DFT results

## Ta2MoH2 in #12
r²SCAN results
volume: 11.3 Å³/atom

## DyMgIn in #189
GGA-PBEsol results
mean linear thermal expansion at 300 K in the full quasi-harmonic approximation by PBEsol: 14.5 10⁻⁶/K
share of the other modes' expansion at 300 K that stiffening modes cancel, by PBEsol: 0.0 %
mismatch with 21 × 10⁻⁶/K of the mean linear thermal expansion at 300 K by PBEsol: 7.4 10⁻⁶/K